H2O adsorbed on bare GaAs(110) (coverage 0.74 per nm², intact) was studied in HSE06-D3//r2SCAN+rVV10 (remark: the same calculation in r2SCAN+rVV10 missed its lab check), where its ΔE$_{ads}$ (negative means binding) equals -0.92 eV.
Within r2SCAN+rVV10//rev-vdW-DF2, CH3Cl adsorbed on Ru/Si-terminated CsCl-type RuSi(110) (remark: the same calculation in rev-vdW-DF2 missed its lab check) is found to have a binding energy to the surface (negative if bound) of -0.58 eV and a formation energy referenced to gas-phase CH$_{4}$, HCl and H$_{2}$ of 0.37 eV.
MoO$_{2}$Cl* on Mo(111) was studied in RPBE//rev-vdW-DF2 (remark: the same calculation in rev-vdW-DF2 missed its lab check), where its binding energy to the surface (negative if bound) equals -5.34 eV and its formation energy referenced to solid Mo and gas-phase HCl, H$_{2}$O and H$_{2}$ equals -4.04 eV.
Within RPBE-D3//r2SCAN+rVV10, AlMeCl2 adsorbed on bare anatase TiO2(101) (coverage 0.86 per nm², intact) (remark: not checked against measurements; counts from the monomer, though the vapour can be largely dimers) is found to have a ΔE$_{ads}$ (negative means binding) of -2.12 eV.
Within r2SCAN+rVV10, atomic F adsorbed on 4H-SiC(0001), with one OH on each top Si atom (coverage 1.02 per nm²) (remark: not checked against measurements; a self-trapped state could be lower; the gap nearly closes, so it's sensitive to the cell and method; an idealized termination) is found to have a ΔE$_{ads}$ (negative means binding) of -1.81 eV and an energy of adsorption from half an isolated F$_{2}$ molecule of -0.95 eV.
AlMe2Cl adsorbed on hydroxylated α-Al2O3(1-102), with 4.1 terminal OH and 4.1 bridging OH per nm² (coverage 0.82 per nm², intact) was studied in r2SCAN+rVV10 (remark: not checked against measurements; counts from the monomer, though the vapour can be largely dimers), where its ΔE$_{ads}$ (negative means binding) equals -2.42 eV.
F$_{2}$ adsorbate on chlorinated P2_1/c HfO$_{2}$(-111), 2.3 terminal and 6.9 bridging Cl nm⁻² (coverage 0.76 per nm², intact) was studied in ωB97M-V//r2SCAN+rVV10 (remark: not checked against measurements; at best metastable, as a reacted form is lower in r2SCAN+rVV10), where its ΔE$_{ads}$ (negative means binding) equals 0.27 eV.
Within optB88-vdW//rev-vdW-DF2, RuCp2 adsorbed on Al-terminated RuAl(100) precovered with 22.3 Ru per nm² (1.61 nm² cell) (remark: the same calculation in rev-vdW-DF2 missed its lab check on clean surfaces; it may split as it lands; the search may have missed a lower arrangement of the layer) is found to have a binding energy to the surface (negative if bound) of -5.63 eV.
the HF adsorption complex on an isolated two-dimensional WS$_{2}$ single layer (coverage 0.72 per nm², intact) was studied in RPA@PBEsol//r2SCAN+rVV10 (remark: not checked against measurements), where its ΔE$_{ads}$ (negative means binding) equals -0.07 eV.
atomic Cl adsorbed on amorphous InGaZnO4 with 6.9 OH per nm² (coverage 0.86 per nm²) was studied in ωB97M-V//r2SCAN+rVV10 (remark: not checked against measurements; one small patch, and a learned potential made the glass; the surface is metastable, as it has a lower form), where its ΔE$_{ads}$ (negative means binding) equals -0.97 eV and its energy of adsorption from half an isolated Cl$_{2}$ molecule equals 0.28 eV.
CH3NC(CH3)NCH2 adsorbed on Ir(111) was studied in r2SCAN+rVV10//rev-vdW-DF2 (remark: the same calculation in rev-vdW-DF2 missed its lab check), where its binding energy to the surface (negative if bound) equals -3.77 eV and its formation energy referenced to gas-phase CH$_{4}$, NH$_{3}$ and H$_{2}$ equals 3.14 eV.
HexSH adsorbed on amorphous SiO2 with 2.1 OSiMe3 and 2.1 OH per nm² (coverage 0.69 per nm², intact) was studied in rev-vdW-DF2//r2SCAN+rVV10 (remark: not checked against measurements; one small patch, and a learned potential made the glass; the surface is metastable, as it has a lower form), where its ΔE$_{ads}$ (negative means binding) equals -0.61 eV.